Calculations on the (110) surface of HfTe4 (space group P4/mcc) (9.2 Å film) with HSE06 yield an electron affinity (EA) of 4.51 eV. With WC, we obtain for tetragonal ordered PbS0.2Se0.8(001) (space group I4/m, no. 87) (d_slab = 12.1 Å) an electron affinity (EA) of 3.38 eV.